{"compound": "CsKLi2ZrSe4", "space_group": "P2", "method": "CAM-B3LYP", "remark": "doubtful: it includes the strain energy of another functional's geometry", "E_mix (ref. Cs2Li2ZrSe4 and K2Li2ZrSe4, both C222) [meV per atom]": 4.409}